Simulation summary

cubic Cu3IrIn8 (space group Pm-3m, #221), at 4.5 gigapascals by HISS => calculated band gap 0.00 eV
C6H11F6N2P (space group P21/c) by PET-OMat-S+D3(BJ) (machine-learned potential) => lowest optical phonon at the zone centre (negative if imaginary) 36.59 cm⁻¹
Mg5Y (space group P4/mmm) by HSE (remark: doubtful: it includes the strain energy of another functional's geometry) => energy relative to the Cmmm structure 9.36 meV/atom
cubic InSnBi (space group P-43m, #215), at the lattice parameters of AuSnBi by r2SCAN+rVV10 (remark: doubtful) => density of states within about 0.4 eV of the Fermi level 0.487 states/eV per atom
tetragonal Sc3ZrNi2 (space group P4/mmm, #123) by HSE => calculated band gap 0.00 eV
tetragonal GeTe2 (space group I-42d, #122) by WC => volume 31.6 Å³ per atom
MgPb2ZnS4 (space group I-4) by r²SCAN (remark: doubtful: the cell's symmetry or starting geometry may have kept it from a lower structure) => hole mass (harmonic mean over directions) 0.757 m_e
trigonal ordered InP0.5As0.25Sb0.25 (space group P3m1, #156) by PET-OMat-S (machine-learned potential) => bulk modulus 47 GPa
tetragonal ScVIr6 (space group P4/mmm, #123), sheared by +2.25% between the [100] and [001] axes by HSE => calculated band gap 0.00 eV
rhombohedral LiVC2O6 (space group R-3, #148) by HSE => magnetic moment 0.20 μB per atom
monoclinic NbSBr2 (space group C2, #5) by r2SCAN+D3(BJ) => formation energy -1.15 eV per atom
VMnFeGa (space group F-43m) by PET-OMat-S (machine-learned potential) => shear modulus (Hill average) 94.95 GPa, Young's modulus (Hill average) 244.7 GPa, elastic constant C11 283.1 GPa, elastic constant C12 147.8 GPa, elastic constant C44 119.2 GPa, Poisson's ratio (Hill average) 0.289
tetragonal Sr4Hf3RuO12 (space group P4/mmm, #123), at the lattice parameters of Ba4Hf3RuO12 by HSE => largest spin moment on one atom 1.663 μB
orthorhombic BiCuHf2N4 (space group Cmcm, #63) by GGA-PBEsol => volume 12.6 Å³ per atom
trigonal BaNiBiO6 (space group P312, #149), at the lattice parameters of BaPtBiO6 by mTASK => magnetic moment 0.11 μB per atom
tetragonal Y4Pd3Pt (space group P4/mmm, #123) by MACE-MPA-0 (machine-learned potential) => bulk modulus 85 GPa